PdNiGeSi (space group Pmm2) by DFT (PBEsol) → V/N 13.4 Å3/atom